## intermetallic PtNi$_{2}$Al$_{3}$ (P4/mmm)
HSE06 results
formation enthalpy: -0.8 eV/atom

## intermetallic MoSnPb (Ima2)
GGA-PBEsol results
formation enthalpy: 0.2 eV/atom

## MgBeHg$_{2}$S$_{4}$ (magnesium beryllium mercury sulfide) (I-42m)
r2SCAN+SOC results
formation enthalpy: -0.8 eV/atom

## Ga$_{5}$NP$_{4}$ (Imm2)
r²SCAN results
formation enthalpy: -0.4 eV/atom

## Ba3ZrSn2O9 (P-3m1)
LDA results
remark: doubtful: it includes the strain energy of another functional's geometry
formation enthalpy: -3.0 eV/atom

## Sc$_{5}$AlN$_{6}$ (scandium aluminum nitride) (Pmmm)
HSE06 results
formation enthalpy: -1.9 eV/atom

## Sc2Se3 (Pnma)
SCAN results
remark: doubtful: it includes the strain energy of another functional's geometry
formation enthalpy: -1.8 eV/atom

## ordered Rb$_{0.8}$K$_{0.2}$H (R-3m)
PET-MAD-S 1.6+D3(BJ) (machine-learned potential) results
formation enthalpy: -0.3 eV/atom